DFT results

Compound; Symmetry; Functional; εs; experiment
anatase TiO2; I41/amd; PBEsol+U; 29.1; static permittivity = 31 (anatase)